crystal & functional & remark & result \\
\hline
a-C56B26Si10N8 (ρ = 3.048 g/cm³) & r2SCAN+rVV10 & a learned potential made the glass & modulus of elasticity 448 GPa; average atomic coordination 3.94; average bond length d_avg 1.638 angstrom; energy of formation ΔE_f 0.291 eV atom⁻¹; p 14 GPa \\
a-Si43H32N25 (ρ = 2.305 g/cm³) & r2SCAN+rVV10 & a learned potential made the glass & modulus of elasticity 109 GPa; average bond length d_avg 1.924 angstrom; energy of formation ΔE_f -0.389 eV atom⁻¹; p 2.6 GPa \\
a-Si48N47H5 (ρ = 2.860 g/cm³) & r2SCAN+rVV10 & a learned potential made the glass & modulus of elasticity 223 GPa; average bond length d_avg 1.836 angstrom; energy of formation ΔE_f -0.796 eV atom⁻¹; p -0.85 GPa \\